Calculations on a Nb-on-In substitution (Nb_In) in wurtzite InN with DFT-r2SCAN yield a Bader charge of the Nb atom (defect charge +2) of 2.38 e.
With DFT-HSE06, we obtain for Pt adatom on freestanding monolayer 1T-ZrS₂ (remark: such sites, shapes and spins missed their lab check) a height of the Pt atom above the sheet's outer atomic plane (charge +1) of 0.54 Å, a Bader charge of the Pt atom (charge +1) of -0.03 e, a net spin moment (charge 0) of 0.0 μB, a distance from the Pt atom to its nearest neighbour, S (charge 0) of 2.33 Å, a height of the Pt atom above the sheet's outer atomic plane (charge 0) of 0.53 Å and a Bader charge of the Pt atom (charge 0) of -0.20 e.
With PBE0-D3(BJ)//ωB97X-D3(BJ), we obtain for the gas-phase dissociative electron attachment e⁻ + MgCp(iPr) → Mg(iPr) + Cp⁻ (remark: not checked against measurements) a thermochemical threshold energy at 0 K of 1.68 eV.
With LAK on r2SCAN geometries, we obtain for an O atom (bonded to 2 In and 2 Zn; 3.06 Å from the defect) at interstitial H (charge +1; as a hydroxyl; nearest metals Zn at 2.4 Å, In at 2.6 Å, Zn at 2.8 Å, In at 2.9 Å and In at 2.9 Å) in amorphous In-Zn-O with In:Zn = 2:1 (remark: such values missed their lab check; a learned potential made the glass) a quadrupole coupling C_Q of ¹⁷O of -1.26 MHz.
With DFT-r2SCAN, we obtain for an O atom (bonded to 4 Zn; to 5 Zn without the defect; 2.56 Å from the defect) at an O vacancy (charge 0; the missing O was bonded to 1 Ga and 2 Zn; nearest metals Zn at 1.6 Å, Zn at 1.6 Å, Ga at 2.4 Å, Zn at 2.7 Å and Zn at 2.8 Å) in amorphous Ga-Zn-O with Ga:Zn = 1:5 (remark: such values missed their lab check; a learned potential made the glass) a quadrupole coupling C_Q of ¹⁷O of -1.91 MHz and a field-gradient asymmetry η of 0.16.
Calculations on Pt on Si's site next to Se on Si's site in diamond cubic Si [Fd-3m] (charge +1, spin 1/2, about C1 symmetry, nucleus: Si with 4 Si at 2.35 to 2.36 Å, 5.93 Å from the atom with the most spin) with DFT-HSE06 (remark: sensitive to the k-mesh) yield a net spin on the atom (in its Voronoi cell) of 0.035 electrons, a net s spin on the atom (in its PAW sphere) of 0.003 electrons, a net p spin on the atom (in its PAW sphere) of 0.014 electrons and a net d spin on the atom (in its PAW sphere) of 0.001 electrons.
Calculations on PF₃-precovered Rh(111) (3.0 PF₃ per nm²) with adsorbed CH₂ (1.01 nm² surface supercell) with optB88-vdW//rev-vdW-DF2 (remark: the same calculation in rev-vdW-DF2 missed its lab check on clean surfaces) yield a formation energy (against CH4(g) and H2(g)) of 0.77 eV and a change in adsorption energy from the clean surface (positive if weaker) of 0.02 eV.
With G0W0@ωB97X-D3(BJ)//ωB97X-D3(BJ), we obtain for gaseous FeOCl (name: chlorooxoiron) (remark: not checked against measurements; a ground state's spin is unsure) a binding energy of occupied level 1 (counted from the highest, with levels of like energy grouped) of 11.3 eV, a binding energy of occupied level 2 (counted from the highest, with levels of like energy grouped) of 11.4 eV, a binding energy of occupied level 3 (counted from the highest, with levels of like energy grouped) of 11.7 eV, a binding energy of occupied level 4 (counted from the highest, with levels of like energy grouped) of 12.0 eV, a binding energy of occupied level 5 (counted from the highest, with levels of like energy grouped) of 12.4 eV and a binding energy of occupied level 6 (counted from the highest, with levels of like energy grouped) of 12.4 eV.
With optB88-vdW//rev-vdW-DF2, we obtain for the reaction Al(CH₃)₃* → Al(CH₃)₂* + CH₃* on Al/Sc-terminated Al₃Sc(111) precovered with 2.5 acac per nm² (2.03 nm² cell, acac: acetylacetonate) (remark: the same calculation in rev-vdW-DF2 missed its lab check on clean surfaces' barriers; the layer rearranges into a higher form than its reference, and a lower one may exist; it binds differently on the clean surface; the clean surface's cell may differ in width) an energy of the transition state less that on the clean surface, both relative to the gas of 0.49 eV.
With ωB97M-V/C-PCM//B3LYP-D4 with no outer waters and a literature proton hydration energy, we obtain for the aqueous equilibrium [Hg(C3H3O4)(OH)(H2O)2] ⇌ [Hg(C3H2O4)(OH)(H2O)]⁻ + H2O + H⁺ (ligand, in any protonation state: malonate) (remark: the same calculation in ωB97M-V/SMD missed its lab check) a pKa at 25 °C of 3.9.
Calculations on the gas-phase ion-pair formation e⁻ + Ni(CO)2(NCMe) → Ni(CO)(NCMe)⁻ (rearranged) + CO⁺ + e⁻ (NCMe: acetonitrile) with CCSD(T)//ωB97X-D3(BJ) (remark: not checked against measurements; some of this molecule's thresholds have a large triples correction; spin-contaminated) yield a thermochemical threshold energy at 0 K of 14.90 eV.
Calculations on the wet-etch step in which aqueous H₃PO₄ breaks the Sn-O bond of Sn(OH)₃-OZn(OH)(H₂O)₂ (cluster model of an IGZO- or ITO-type oxide of In, Ga, Zn or Sn) (3 extra explicit H2O, [etchant] = 1 M, incoming ligand coordinates to the metal first) with ωB97M-V/SMD//B3LYP-D4 (remark: this method missed its lab check; includes the metal's uptake of water; the metal may hold too few waters; forms with a further bridge, which can be much lower, were left out) yield a Gibbs energy of the reactant complex relative to the separated reactants (25 °C) of -125.1 kJ/mol, a Gibbs energy of the first transition state relative to the separated reactants (Sn-O forms, 25 °C) of -111.5 kJ/mol, a Gibbs energy of the first intermediate relative to the separated reactants (with the bond whole and a new group other than water on the metal, 25 °C) of -163.3 kJ/mol, a Gibbs energy of the second intermediate relative to the separated reactants (with the bond whole and a new group other than water on the metal, 25 °C) of -131.7 kJ/mol, a Gibbs energy of the third transition state relative to the separated reactants (Sn-O breaks, 25 °C) of -121.2 kJ/mol and a Gibbs energy of the product complex relative to the separated reactants (25 °C) of -140.4 kJ/mol.
Calculations on an O atom (bonded to 3 Ga at 1.80 to 1.93 Å) in a-In–Ga–Zn–O with cation ratio In:Ga:Zn = 1:4:1 (undefected host, quenched structure no. 7) with DFT-r2SCAN (remark: such values missed their lab check; a learned potential made the glass) yield a quadrupole coupling C_Q of ¹⁷O of 5.38 MHz and a field-gradient asymmetry η of 0.38.
With harmonic transition-state theory on RPBE//rev-vdW-DF2, we obtain for the reaction SiH(CH3)3* → Si(CH3)3* + H* on Ir(111) precovered with 3.1 acac per nm² (1.61 nm² cell, acac: acetylacetonate) (remark: the layer has a lower arrangement that the search missed; the barrier may be too high, as the path starts above the reactants' lowest state; the layer rearranges into a higher form than its reference, and a lower one may exist; the search may have missed a lower arrangement of the layer; may be too fast, as any rise to the separated fragments isn't counted; the reactant is unbound in this method, so this means little) a log10 of the forward rate constant in s⁻¹ (200 °C) of -23.7, a log10 of the forward rate constant in s⁻¹ (300 °C) of -17.9 and a log10 of the forward rate constant in s⁻¹ (400 °C) of -13.8.
Calculations on Sc/W co-doped tetragonal Hf₀.₅Zr₀.₅O₂ (P42/nmc) with 12.5% Sc and 6.25% W on the cation sites (zero pressure, one Hf₁₃Zr₁₃Sc₄W₂O₆₄ SQS) with HSE06 on r2SCAN+rVV10 geometries (remark: not checked against measurements; the tetragonal cell is distorted, and is tetragonal only on average) yield a highest filled level relative to the polar Pca21 phase's (aligned at the anions) of -0.15 eV and a lowest empty level relative to the polar Pca21 phase's (aligned at the anions) of 0.67 eV.
Calculations on the band of the antisymmetric C-H stretch of CH3 bonded to Si (6 modes per cell) at the reacting site before the step O-SiMe3* + TiCl4 → O-TiCl3* + SiMe3Cl (earlier: SiMe3(NMe2) binds at O-H and loses NMe2 as HNMe2) on hydroxylated α-Al₂O₃(0001) surface with 15.3 bridging OH groups per nm² (1.4 nm² supercell) with DFT-PBEsol (remark: not checked against measurements; rough, from few k-points) yield an infrared intensity (per cell, summed over both in-plane directions) of 55 km/mol.